Computed values

The (001) surface of Na2TiO3 (C2/c) (7.5 Å film) was studied in DFT-HSE06, where its average distance from each atom to its closest neighbor equals 1.942 Å, its distance between the top and bottom atomic planes of the slab equals 7.262 Å and its closest atom–atom distance equals 1.717 Å.